First-principles data

Ir$_3$MoHf$_4$ [I4/mmm] was studied in r²SCAN, where its crystal density equals 16.53 g cm⁻³, its E$_{hull}$ (compound itself excluded from the hull) equals 3 meV/atom, its energy of cohesion equals 7.43 eV per atom and its DOS at the Fermi level equals 0.34 per eV per atom.
Within r²SCAN, Cu$_4$TlTe$_3$ [P4/mmm] (spin polarisation off) is found to have a crystal density of 6.16 g cm⁻³, an energy of cohesion of 3.13 eV per atom and a DOS at the Fermi level of 0.264 per eV per atom.
barium thiocyanate (Ba(SCN)$_2$) [C2/c] was studied in r²SCAN, where its crystal density equals 2.75 g cm⁻³, its E$_{hull}$ (compound itself excluded from the hull) equals 135 meV/atom and its energy of cohesion equals 5.27 eV per atom.
Experiment gives Au (Fm-3m) a density of 19.3 g/cm³ (native gold). gold (Au) [Fm$\bar{3}$m] was studied in GGA-PBEsol, where its crystal density equals 19.23 g cm⁻³, its E$_{hull}$ (compound itself excluded from the hull) equals 0 meV/atom and its DOS at the Fermi level equals 0.29 per eV per atom.
Within r²SCAN, Pt$_9$Ni$_2$Mg [P4/mmm] is found to have a crystal density of 18.04 g cm⁻³, an E$_{hull}$ (compound itself excluded from the hull) of 13 meV/atom, an energy of cohesion of 5.45 eV per atom and a DOS at the Fermi level of 1.04 per eV per atom.
Within r²SCAN+U, MgWF6 [R-3] is found to have a crystal density of 5.00 g cm⁻³ and an E$_{hull}$ (compound itself excluded from the hull) of -43 meV/atom.
Ti$_2$CSb [P6$_3$/mmc] was studied in r²SCAN, where its crystal density equals 6.38 g cm⁻³, its E$_{hull}$ (compound itself excluded from the hull) equals 8 meV/atom, its energy of cohesion equals 5.65 eV per atom and its DOS at the Fermi level equals 0.64 per eV per atom.
Within r²SCAN+rVV10, ScAsTe$_3$ [P2$_1$/m] is found to have a crystal density of 5.55 g cm⁻³, an E$_{hull}$ (compound itself excluded from the hull) of 18 meV/atom and an energy of cohesion of 3.66 eV per atom.
Within r²SCAN+rVV10, AuCa$_2$P [P2$_1$/m] is found to have a crystal density of 5.49 g cm⁻³, an E$_{hull}$ (compound itself excluded from the hull) of 25 meV/atom and an energy of cohesion of 4.04 eV per atom.
Zr$_6$GaN$_4$ [P6$_3$/mmc] was studied in r²SCAN, where its crystal density equals 6.96 g cm⁻³, its E$_{hull}$ (compound itself excluded from the hull) equals 97 meV/atom, its energy of cohesion equals 6.61 eV per atom and its DOS at the Fermi level equals 0.39 per eV per atom.
Fe3B2 [P4/mbm] was studied in r²SCAN, where its crystal density equals 7.11 g cm⁻³, its E$_{hull}$ (compound itself excluded from the hull) equals -2 meV/atom, its energy of cohesion equals 5.53 eV per atom and its DOS at the Fermi level equals 0.43 per eV per atom.
Bi$_2$TeS$_2$ [R3m] was studied in rev-vdW-DF2, where its crystal density equals 7.04 g cm⁻³ and its E$_{hull}$ (compound itself excluded from the hull) equals 12 meV/atom.
Within r²SCAN+rVV10, InYTe$_3$ [Cmc2$_1$] is found to have a crystal density of 5.41 g cm⁻³, an E$_{hull}$ (compound itself excluded from the hull) of 25 meV/atom and an energy of cohesion of 3.93 eV per atom.
CaPd3Cu2 [P6/mmm] was studied in r²SCAN, where its crystal density equals 8.01 g cm⁻³, its E$_{hull}$ (compound itself excluded from the hull) equals 44 meV/atom, its energy of cohesion equals 4.07 eV per atom and its DOS at the Fermi level equals 0.37 per eV per atom.
Within r²SCAN, mercuric molybdate (HgMoO$_4$) [C2/c] is found to have a crystal density of 7.24 g cm⁻³, an E$_{hull}$ (compound itself excluded from the hull) of -63 meV/atom and an energy of cohesion of 4.49 eV per atom.
Within r²SCAN+U, Mn$_5$Li$_2$F$_{12}$ [C2/m] is found to have a crystal density of 3.98 g cm⁻³ and an E$_{hull}$ (compound itself excluded from the hull) of 30 meV/atom.
VBi$_7$Ag$_8$F$_{32}$ [I4/mmm] was studied in r²SCAN0, where its crystal density equals 7.07 g cm⁻³ and its E$_{hull}$ (compound itself excluded from the hull) equals 32 meV/atom.
TaRhO$_4$ [I4$_1$md] was studied in r²SCAN, where its crystal density equals 8.58 g cm⁻³, its E$_{hull}$ (compound itself excluded from the hull) equals 12 meV/atom and its energy of cohesion equals 6.28 eV per atom.
Nd2Mo4O15 [P-1] was studied in HSE, where its crystal density equals 4.52 g cm⁻³ and its E$_{hull}$ (compound itself excluded from the hull) equals -1 meV/atom.
Within r²SCAN+rVV10, HgNi$_4$Sb$_{12}$ [Im$\bar{3}$] is found to have a crystal density of 8.10 g cm⁻³, an E$_{hull}$ (compound itself excluded from the hull) of 16 meV/atom, an energy of cohesion of 3.28 eV per atom and a DOS at the Fermi level of 0.55 per eV per atom.
Within r²SCAN+D4, PtNb$_2$Te$_7$ [C2/m] is found to have a crystal density of 7.59 g cm⁻³, an E$_{hull}$ (compound itself excluded from the hull) of 10 meV/atom and a DOS at the Fermi level of 0.19 per eV per atom.
Within GGA-PBEsol, Sr2Pt7AlAs3 [I-4m2] is found to have a crystal density of 12.56 g cm⁻³, an E$_{hull}$ (compound itself excluded from the hull) of 12 meV/atom and a DOS at the Fermi level of 0.35 per eV per atom.
PdIn2 [Fm-3m] was studied in r²SCAN+rVV10, where its crystal density equals 8.67 g cm⁻³, its energy of cohesion equals 3.72 eV per atom and its DOS at the Fermi level equals 0.361 per eV per atom.
Experiment gives HfO2 (phase not stated) a cohesive energy of 7.815 eV per atom (heats of formation). Experiment gives HfO2 (tetragonal, P42/nmc) a density of 10010 kg/m³. HfO2 [P42/nmc] was studied in r²SCAN, where its crystal density equals 10.50 g cm⁻³, its E$_{hull}$ (compound itself excluded from the hull) equals 48 meV/atom and its energy of cohesion equals 7.77 eV per atom.